First-principles data

| Crystal | Space group | Functional | avg. NN distance at the Sb site (6 neighbors) [Å] |
|---|---|---|---|
| SbInSe2 | Cm | DFT-r2SCAN | 2.907 |